AlF2* dissociation to AlF* + F* at the (100) surface of rhodium by rev-vdW-DF2 -> TS Al···F distance (bond cleavage) 2.46 Å, modulus of the imaginary harmonic frequency of the transition structure on a rigid slab 207 cm⁻¹, net charge on the adsorbate at the saddle point (Bader partitioning) 0.52 e, ZPE difference between transition state and initial state -0.02 eV
AlCl–F bond-breaking step AlClF* → AlCl* + F* on Al-terminated D023-ZrAl3(110) by rev-vdW-DF2 -> TS Al···F distance (bond cleavage) 3.36 Å, modulus of the imaginary harmonic frequency of the transition structure on a rigid slab 67 cm⁻¹, net charge on the adsorbate at the saddle point (Bader partitioning) -1.13 e, ZPE difference between transition state and initial state -0.02 eV
dissociation step Al(CH3CH(CH2)CH3)3F(ad) → Al(CH3CH(CH2)CH3)3(ad) + F(ad) on the Al/Ru-terminated RuAl(110) slab by rev-vdW-DF2 -> TS Al···F distance (bond cleavage) 2.65 Å, modulus of the imaginary harmonic frequency of the transition structure on a rigid slab 90 cm⁻¹, net charge on the adsorbate at the saddle point (Bader partitioning) -0.66 e, ZPE difference between transition state and initial state 0.00 eV